Q: What does DFT (r2SCAN) give for an O atom (bonded to 3 Ga; 3.71 Å from the defect) at an O vacancy holding one H (charge +1; as H on metal; the missing O was bonded to 3 Ga; nearest metals Ga at 1.6 Å, Ga at 2.7 Å, Ga at 3.2 Å, Ga at 3.4 Å and Zn at 3.4 Å) in gallium zinc oxide (amorphous, 2 Ga per 1 Zn) (remark: such values missed their lab check; a learned potential made the glass)?
A: The ¹⁷O quadrupolar coupling constant C_Q is 5.89 MHz and the electric field gradient asymmetry parameter is 0.47.

Q: What does DFT (r2SCAN) give for an O atom (bonded to 1 Ga and 3 Zn; 3.10 Å from the defect) at an O vacancy (charge 0; the missing O was bonded to 4 Zn; nearest metals Zn at 1.5 Å, Zn at 1.8 Å, Zn at 1.9 Å, Zn at 2.5 Å and Zn at 3.3 Å) in gallium zinc oxide (amorphous, 1 Ga per 5 Zn) (remark: such values missed their lab check; a learned potential made the glass)?
A: The ¹⁷O quadrupolar coupling constant C_Q is 3.75 MHz and the electric field gradient asymmetry parameter is 0.84.

Task: estimate the HSE06 on r²SCAN geometries result for an O atom (neighbours Zn at 1.98 Å (which has 4 O), In at 2.05 Å (4 O), In at 2.07 Å (5 O); 2.35 Å from the defect) at an O vacancy (charge +2; the missing O was bonded to 2 In and 2 Zn; nearest metals In at 2.4 Å, In at 2.5 Å, Zn at 2.6 Å, Zn at 2.6 Å and Zn at 3.4 Å) in indium zinc oxide (amorphous, 1 In per 5 Zn) (remark: such values missed their lab check; a learned potential made the glass).
Answer: ¹⁷O quadrupolar coupling constant C_Q 6.19 MHz and electric field gradient asymmetry parameter 0.42

Q: What does LAK on r²SCAN geometries give for an O atom (bonded to 2 Ga and 1 Zn; 3.83 Å from the defect) at interstitial H (charge +1; as a hydroxyl; nearest metals Ga at 2.3 Å, Zn at 2.4 Å, Zn at 2.4 Å, Ga at 2.7 Å and Ga at 3.0 Å) in a-InGaZnO (In:Ga:Zn = 1:4:1) (remark: such values missed their lab check; a learned potential made the glass)?
A: The ¹⁷O quadrupolar coupling constant C_Q is 3.86 MHz.

Task: estimate the LAK on r²SCAN geometries result for an O atom (bonded to 1 In, 1 Ga and 2 Zn at 1.82 to 2.26 Å) in a-InGaZnO (In:Ga:Zn = 1:1:2) (quenched structure 8, no defects) (remark: such values missed their lab check; a learned potential made the glass).
Answer: ¹⁷O quadrupolar coupling constant C_Q 4.42 MHz

Q: What does HSE06 on r²SCAN geometries give for an O atom (bonded to 1 In and 3 Zn; to 1 In and 4 Zn without the defect; 3.19 Å from the defect) at an O vacancy holding two H (charge 0; as two H on metals; the missing O was bonded to 1 In and 3 Zn; nearest metals In at 2.0 Å, Zn at 2.1 Å, Zn at 2.1 Å, Zn at 2.3 Å and In at 3.3 Å) in amorphous In-Zn oxide (In:Zn = 1:3) (remark: such values missed their lab check; a learned potential made the glass)?
A: The ¹⁷O quadrupolar coupling constant C_Q is 2.93 MHz.

Task: estimate the DFT (r2SCAN) result for an O atom (bonded to 4 In; 3.50 Å from the defect) at an O vacancy holding two H (charge +2; as one H on metal and a hydroxyl; the missing O was bonded to 2 In and 2 Ga; nearest metals Ga at 1.8 Å, In at 2.4 Å, Ga at 2.4 Å, In at 2.4 Å and Ga at 3.4 Å) in indium gallium oxide (amorphous, 3 In per 1 Ga) (remark: such values missed their lab check; a learned potential made the glass).
Answer: ¹⁷O quadrupolar coupling constant C_Q 3.60 MHz and electric field gradient asymmetry parameter 0.44

Task: estimate the DFT (r2SCAN) result for an O atom (bonded to 1 In and 3 Zn; 2.92 Å from the defect) at an O vacancy holding two H (charge 0; as two H on metals; the missing O was bonded to 2 In, 1 Ga and 1 Zn; nearest metals Zn at 2.1 Å, In at 2.2 Å, Ga at 2.3 Å, In at 2.4 Å and In at 3.3 Å) in a-InGaZnO (In:Ga:Zn = 1:2:1) (remark: such values missed their lab check; a learned potential made the glass).
Answer: ¹⁷O quadrupolar coupling constant C_Q -1.88 MHz and electric field gradient asymmetry parameter 0.88

Task: estimate the DFT (r2SCAN) result for an O atom (bonded to 1 Ga and 3 Zn; to 1 Ga and 2 Zn without the defect; 3.88 Å from the defect) at an O vacancy holding one H (charge -1; as H on metal; the missing O was bonded to 2 Ga and 1 Zn; nearest metals Ga at 1.7 Å, Ga at 2.0 Å, Zn at 2.2 Å, Ga at 3.6 Å and Ga at 3.6 Å) in gallium zinc oxide (amorphous, 1 Ga per 1 Zn) (remark: such values missed their lab check; a learned potential made the glass; metals trap two of the electrons).
Answer: ¹⁷O quadrupolar coupling constant C_Q 2.67 MHz and electric field gradient asymmetry parameter 0.22

Task: estimate the LAK on r²SCAN geometries result for an O atom (bonded to 4 Ga; 2.47 Å from the defect) at an O vacancy with one H 3.6 Å away (charge -1; as H on metal; the missing O was bonded to 1 In and 2 Ga; the metals nearest to the vacant site are In at 1.5 Å, Ga at 1.7 Å, In at 2.5 Å, Ga at 3.0 Å and Ga at 3.3 Å) in indium gallium oxide (amorphous, 1 In per 2 Ga) (remark: such values missed their lab check; a learned potential made the glass; metals trap two of the electrons, and in HSE06 such forms are almost never as stable as charge +1).
Answer: ¹⁷O quadrupolar coupling constant C_Q -3.30 MHz

Q: What does LAK on r²SCAN geometries give for an O atom (bonded to 2 Ga and 2 Zn; 3.75 Å from the defect) at an O vacancy with one H 2.4 Å away (charge -1; as H on metal; the missing O was bonded to 3 Ga; the metals nearest to the vacant site are Ga at 1.5 Å, Ga at 1.7 Å, Ga at 2.1 Å, Ga at 3.1 Å and Zn at 3.4 Å) in gallium zinc oxide (amorphous, 5 Ga per 1 Zn) (remark: such values missed their lab check; a learned potential made the glass; metals trap two of the electrons; the sign means little, as η is near 1)?
A: The ¹⁷O quadrupolar coupling constant C_Q is -2.65 MHz.

Task: estimate the DFT (r2SCAN) result for an O atom (neighbours Zn at 1.92 Å (which has 5 O), In at 2.08 Å (5 O), In at 2.33 Å (6 O), In at 2.34 Å (3 O); 3.54 Å from the defect) at an O vacancy with one H 2.1 Å away (charge -1; as H on metal; the missing O was bonded to 3 In and 1 Zn; the metals nearest to the vacant site are In at 1.6 Å, In at 1.8 Å, Zn at 2.4 Å, In at 2.8 Å and In at 3.5 Å) in a-InGaZnO (In:Ga:Zn = 10:1:1) (remark: such values missed their lab check; a learned potential made the glass; it may ionize in a larger cell; metals trap two of the electrons, and in HSE06 such forms are almost never as stable as charge +1).
Answer: ¹⁷O quadrupolar coupling constant C_Q 2.04 MHz and electric field gradient asymmetry parameter 0.34

Q: What does HSE06 on r²SCAN geometries give for an O atom (bonded to 2 In and 2 Zn; 3.47 Å from the defect) at interstitial H (charge +1; as a hydroxyl; nearest metals Zn at 2.5 Å, Zn at 2.5 Å, Zn at 2.5 Å, In at 2.7 Å and In at 2.8 Å) in indium zinc oxide (amorphous, 1 In per 1 Zn) (remark: such values missed their lab check; a learned potential made the glass; includes a lasting rearrangement of the glass)?
A: The ¹⁷O quadrupolar coupling constant C_Q is 1.85 MHz.

Task: estimate the LAK on r²SCAN geometries result for an O atom (bonded to 2 In and 1 Ga; 2.89 Å from the defect) at interstitial H (charge -1; as a hydroxyl; nearest metals Ga at 2.5 Å, In at 2.6 Å, In at 2.7 Å, Ga at 2.8 Å and In at 3.5 Å) in indium gallium oxide (amorphous, 2 In per 1 Ga) (remark: such values missed their lab check; a learned potential made the glass; it may ionize in a larger cell; metals trap two of the electrons, and in HSE06 such forms are almost never as stable as charge +1).
Answer: ¹⁷O quadrupolar coupling constant C_Q 5.50 MHz

Task: estimate the HSE06 on r²SCAN geometries result for an O atom (bonded to 2 In and 1 Ga; 2.33 Å from the defect) at interstitial H (charge +1; as a hydroxyl; nearest metals Ga at 2.5 Å, In at 2.6 Å, In at 2.8 Å, In at 2.8 Å and In at 3.1 Å) in a-InGaZnO (In:Ga:Zn = 2:3:1) (remark: such values missed their lab check; a learned potential made the glass).
Answer: ¹⁷O quadrupolar coupling constant C_Q 5.29 MHz

Q: What does r²SCAN with semicore states give for an O atom (bonded to 2 In and 2 Zn at 2.00 to 2.12 Å) in a-InGaZnO (In:Ga:Zn = 3:1:1) (quenched structure 7, no defects) (remark: such values missed their lab check; a learned potential made the glass)?
A: The ¹⁷O quadrupolar coupling constant C_Q is 2.09 MHz.

Task: estimate the HSE06 on r²SCAN geometries result for an O atom (bonded to 4 In; 3.38 Å from the defect) at an O vacancy with one H 3.8 Å away (charge -1; as H on metal; the missing O was bonded to 1 Ga and 2 Zn; the metals nearest to the vacant site are In at 1.6 Å, In at 1.8 Å, Zn at 1.9 Å, Zn at 3.5 Å and In at 3.6 Å) in a-InGaZnO (In:Ga:Zn = 5:1:3) (remark: such values missed their lab check; a learned potential made the glass; it may ionize in a larger cell; metals trap two of the electrons, and in HSE06 such forms are almost never as stable as charge +1).
Answer: ¹⁷O quadrupolar coupling constant C_Q 1.37 MHz

Task: estimate the HSE06 on r²SCAN geometries result for an O atom (bonded to 3 Ga; 3.90 Å from the defect) at an O vacancy (charge +2; the missing O was bonded to 3 Ga; nearest metals Ga at 1.6 Å, Ga at 2.0 Å, Ga at 2.1 Å, Ga at 3.6 Å and Ga at 3.6 Å) in amorphous Ga2O3 (remark: such values missed their lab check; a learned potential made the glass; includes a lasting rearrangement of the glass).
Answer: ¹⁷O quadrupolar coupling constant C_Q 2.95 MHz

Q: What does HSE06 on r²SCAN geometries give for an O atom (bonded to 3 In and 1 Zn; 2.75 Å from the defect) at interstitial H (charge -1; as H on metal; nearest metals In at 1.9 Å, In at 2.0 Å, In at 2.8 Å, Zn at 3.0 Å and In at 3.2 Å) in indium zinc oxide (amorphous, 5 In per 1 Zn) (remark: such values missed their lab check; a learned potential made the glass; usually not the lowest form at this charge; includes a lasting rearrangement of the glass)?
A: The ¹⁷O quadrupolar coupling constant C_Q is 2.49 MHz.

Task: estimate the LAK on r²SCAN geometries result for an O atom (bonded to 2 In and 2 Zn at 2.01 to 2.28 Å) in indium zinc oxide (amorphous, 2 In per 1 Zn) (quenched structure 6, no defects) (remark: such values missed their lab check; a learned potential made the glass).
Answer: ¹⁷O quadrupolar coupling constant C_Q 1.82 MHz

Task: estimate the HSE06 on r²SCAN geometries result for an O atom (bonded to 2 In and 2 Zn; 2.50 Å from the defect) at an O vacancy (charge 0; the missing O was bonded to 2 In and 2 Zn; nearest metals In at 1.5 Å, Zn at 1.8 Å, Zn at 2.2 Å, Ga at 3.0 Å and In at 3.1 Å) in amorphous In-Ga-Zn oxide (In:Ga:Zn = 1:1:4) (remark: such values missed their lab check; a learned potential made the glass).
Answer: ¹⁷O quadrupolar coupling constant C_Q -2.87 MHz

Task: estimate the HSE06 on r²SCAN geometries result for an O atom (bonded to 2 In and 1 Ga; to 3 In and 1 Ga without the defect; 3.43 Å from the defect) at an O vacancy holding two H (charge +2; as one H on metal and a hydroxyl; the missing O was bonded to 2 In, 1 Ga and 1 Zn; nearest metals Zn at 1.8 Å, Ga at 1.9 Å, In at 2.8 Å, In at 2.8 Å and In at 3.2 Å) in a-InGaZnO (In:Ga:Zn = 3:2:1) (remark: such values missed their lab check; a learned potential made the glass).
Answer: ¹⁷O quadrupolar coupling constant C_Q 2.85 MHz

Q: What does DFT (r2SCAN) give for an O atom (bonded to 2 In and 2 Zn; 3.27 Å from the defect) at an O vacancy (charge 0; the missing O was bonded to 3 In and 1 Zn; nearest metals Zn at 1.9 Å, In at 1.9 Å, In at 2.1 Å, In at 2.3 Å and Ga at 3.3 Å) in amorphous In-Ga-Zn oxide (In:Ga:Zn = 2:1:3) (remark: such values missed their lab check; a learned potential made the glass)?
A: The ¹⁷O quadrupolar coupling constant C_Q is 1.08 MHz and the electric field gradient asymmetry parameter is 0.70.

Task: estimate the HSE06 on r²SCAN geometries result for an O atom (bonded to 1 Ga and 3 Zn; 3.19 Å from the defect) at an O vacancy holding one H (charge +1; as H on metal; the missing O was bonded to 4 Zn; nearest metals Zn at 1.7 Å, Zn at 2.0 Å, Zn at 2.2 Å, Zn at 2.7 Å and Zn at 3.2 Å) in gallium zinc oxide (amorphous, 1 Ga per 2 Zn) (remark: such values missed their lab check; a learned potential made the glass).
Answer: ¹⁷O quadrupolar coupling constant C_Q 3.30 MHz